First-principles data

formula  symmetry  case  theory  remark  result
a-HfO2 (6.7 OH/nm²)  -  surface O atom (bonded to H and Hf, and to Ti of the adsorbate; 2.0 Å below the adsorbate-free surface's top heavy atom; one of 2 alike) beside intact adsorbed TiF4, adsorbed at a surface density of 0.84 × 10¹⁴ per cm²  r²SCAN on r²SCAN+rVV10 geometries  one small patch, and a learned potential made the glass; partly dissociated, with a bond stretched by over 18%; a bond of the surface opens  atoms-in-molecules (AIM) charge on O in the ground state -1.28 e; Bader charge on core-ionised O, counting the hole's positive charge -0.84 e; max–min spread in initial-state O 1s chemical shifts among like atoms 0.26 eV
hexagonal La2O3  P-3m1  Zr on La's site next to a vacancy of O, charge +1, on the O site with 6 La at 2.73 Å  DFT (r2SCAN)  -  Bader charge of one O atom 2.1 Å from the defect center -1.39 e; Bader charge of one O atom 2.2 Å from the defect center -1.36 e; Bader charge of one O atom 2.6 Å from the defect center -1.43 e; Bader charge of one La atom 3.0 Å from the defect center 1.96 e; mean Bader charge per atom for 2 La atoms lying 3.1 Å from the defect center 1.96 e; Bader charge of one La atom 3.2 Å from the defect center 1.99 e
α-Al2O3  -  carbon–silicon complex (C_{Al}–Si_{Al}), defect charge of 0  DFT (r2SCAN)  -  average Bader charge of 3 O atoms 1.9 Å from the defect center (lower-valued of 2 types at that distance) -1.64 e; average Bader charge of 3 O atoms 1.9 Å from the defect center (higher-valued of 2 types at that distance) -1.40 e; Bader charge of one Al atom 2.6 Å from the defect center 2.51 e; mean Bader charge per atom for 3 O atoms lying 3.5 Å from the defect center -1.66 e; Bader charge of one Al atom 3.9 Å from the defect center 2.50 e; mean Bader charge per atom for 3 O atoms lying 3.9 Å from the defect center -1.67 e
hydroxylated monoclinic ZrO2(-111), with 4.5 bridging OH per nm²  -  surface O atom (bonded to Zr, and to S of the adsorbate; accepting an H bond from Cl; 0.4 Å above the adsorbate-free surface's top heavy atom) beside reacted SOCl2 (split into OS (on O and Zr), HCl (with H from the slab, on Zr) and Cl (on Zr)), coverage 0.75 per nm²  r²SCAN on r²SCAN+rVV10 geometries  other products may be lower  atoms-in-molecules (AIM) charge on O in the ground state -1.33 e; Bader charge on core-ionised O, counting the hole's positive charge -0.79 e
(101)-oriented α-cristobalite SiO2 with a single-silanol surface concentration of 4.9 × 10¹⁴ cm⁻²  -  O atom (in C10H24N3O3W; bonded to H and O; accepting 2 H bonds from O, donating an H bond to O) of the adsorbed product of the step O-W(NtBu)2(NMe2)* + O3 → O-W(NtBu)2(NMeCH2-OOOH)* (earlier: W(NtBu)2(NMe2)2 binds at O-H and loses NMe2 as HNMe2), adsorbed at a surface density of 0.61 × 10¹⁴ per cm²  r²SCAN on r²SCAN+rVV10 geometries  the product may have lower forms; less sure, as electrons probably drifted into a level that the hole pulls down  Bader charge on core-ionised O, counting the hole's positive charge -0.45 e; adsorbate's uptake of Bader electrons in response to core ionisation (overstates the charge transfer) 0.14